First-principles data

Ti3ZnO(110) in Pm-3m / DFT-r2SCAN / work function φ: 3.19 eV
Ca2Pd6P3 in P-62m / phonons alone in r2SCAN, at 300 K / electron mean free path λ at 300 K (r2SCAN, with any SOC correction): 11.6 nm / resistivity due to phonon scattering at 300 K, calculated with the r2SCAN functional and any correction for spin-orbit interaction: 26.56 micro-ohm cm
delafossite CuGaO2 in R-3m / r2SCAN+U / r2SCAN+U phonon thermal conductivity in the a direction at 300 K from Boltzmann transport theory: 23.45 W/m·K / b-axis κ_L at 300 K from the phonon BTE with r2SCAN+U: 23.45 W/m·K / r²SCAN+U Boltzmann transport lattice thermal conductivity κ_lat along [001] at 300 K: 39.97 W/m·K / r2SCAN+U Boltzmann-transport lattice thermal conductivity κ_l along the highest-κ direction at 300 K: 39.97 W/m·K / MFP above which phonons contribute half of κ_L at 300 K from the Boltzmann transport equation with r²SCAN+U: 117.5 nm / directionally averaged isotopically pure lattice thermal conductivity κ_lat at 300 K from the Boltzmann transport equation with r²SCAN+U: 29.45 W/m·K
MgFeTi4O10 in Amm2 / DFT-r2SCAN / heat of formation: -3.06 eV/atom
Mn4Co5Ga(101) in P4/mmm / DFT-r2SCAN / surface energy: 2.17 J m⁻²
Mg2V3O8 in P63mc / r2SCAN+U / heat of formation: -2.64 eV/atom
Ga2C4As2N2H16Se7 in C2/c / r2SCAN+rVV10 / average volume per atom: 14.3 Å³ per atom
CsNa2AsO4 in I-42m / Boltzmann equation in r2SCAN+rVV10 / off-diagonal fraction κ_OD/κ_L at 300 K (BTE, r2SCAN): 15.00 % / lattice thermal conductivity anisotropy ratio κ_max/κ_min at 300 K (BTE, r2SCAN): 1.23 / lowest directional κ_L at 300 K (r2SCAN, phonon BTE): 1.49 W/m·K / ⟨Γ/ω⟩ (phonon BTE, r2SCAN, 300 K): 4.60 % / average lattice thermal conductivity at 300 K (r2SCAN+rVV10): 1.71 W/m·K
ordered In0.75Ga0.25P in P-43m / DFT-r2SCAN / G: 38 GPa / Young's modulus (Y): 98 GPa
PrThCo4 in Pmmm / DFT-r2SCAN / average volume per atom: 18.9 Å³ per atom
Ga2AlAsSe3 in P1 / DFT-r2SCAN / compression modulus: 47 GPa
CuMg2V2O8 in P21/c / DFT-r2SCAN / lowest zone-center optical phonon frequency: 117 1/cm